Computed values

formula; space group; functional; MAE/V [MJ/m³]; magnetocrystalline anisotropy (MCA) [meV per magnetic atom]
Mn2Al4Si5O18; Cccm; r2SCAN with spin–orbit coupling; 0.0016; 0.0020
tetragonal MgMnAu2; #123; r2SCAN with spin–orbit coupling; -1.63; -0.69